Crystal  Symmetry  experiment  Theory  Result
CuAg4S2  R-3m  -  r2SCAN  interband part of Im ε(ω) at a photon energy of 3 eV 7.6; interband part of Im ε(ω) at a photon energy of 5 eV 8.8
CsLiCdO2  C2/m  -  r2SCAN  NN Li–O separation 1.97 Å; NN Cd–O separation 2.18 Å; NN Cs–O separation 2.99 Å
CaHClF2  P21/m  -  r2SCAN  convex hull distance ΔE_hull 27 meV/atom; crystal binding energy relative to isolated atoms 4.26 eV atom⁻¹; theoretical density 2.90 g/cm^3
strontium calcium tin oxide (SrCa2SnO)  P4/mmm  -  r2SCAN  K0 56 GPa
hafnium nickel bismuth antimonide (Hf3Ni4Bi2Sb2)  I-42m  -  r2SCAN  NN Ni–Sb separation 2.57 Å; NN Hf–Ni separation 2.58 Å; NN Ni–Bi separation 2.70 Å
Cu3Si  Imm2  Cu3Si (phase not stated): formation enthalpy = -13.6 kJ/mol  r2SCAN  enthalpy of formation -0.01 eV atom⁻¹
Sc5Mg2Pd2In  P4/mbm  -  r2SCAN  number of 5p electrons per indium atom in filled states 2.9; In 5p-band center vs. EF (occupied states) -2.03 eV
K7CaGd2B15O30  R32  -  r2SCAN  Gd magnetic moment 6.85 μ_B
Ta2Ru3Pd3 intermetallic  Pmmm  -  r2SCAN  elastic tensor component C44 179 GPa; elastic tensor component C55 182 GPa; elastic tensor component C66 168 GPa
Na5CoH8  Cmmm  -  r2SCAN  enthalpy of formation -0.26 eV atom⁻¹
indium phosphate (InPO4)  I-4  InPO4 (orthorhombic, Cmcm): band gap = 4.5 eV  HSE06  calculated band gap Eg 5.30 eV
tantalum molybdenum sulfide (Ta4MoS8)  P-3m1  -  r²SCAN+rVV10  absolute value of the spin moment μS at the Mo site (SOC included) 0.25 μ_B; total spin magnetic moment with spin-orbit coupling 0.80 μB per formula unit
Ba2CuTeO6  I4/mmm  -  r2SCAN  NN Te–O separation 1.91 Å; NN Cu–O separation 1.99 Å; NN Ba–O separation 2.81 Å
HoCrO4  I4122  -  r²SCAN+U  average spin moment per Cr atom including induced moments 1 μ_B
CuPt2Te4  Cmmm  -  r²SCAN+rVV10  450 nm reflectance 53 %; 550 nm reflectance 54 %; 633 nm reflectance 53 %; 650 nm reflectance 53 %
PtIn intermetallic  P63/mmc  -  r2SCAN  average Bader volume of Pt 23.2 Å³; average Bader volume of In 17.4 Å³